orthorhombic PrPt2Si in Pnma
functional: DFT (r2SCAN)
formation energy from the elements: -1.14 eV per atom

orthorhombic O11SrV6 in Ama2
functional: r2SCAN+U
formation energy from the elements: -2.64 eV per atom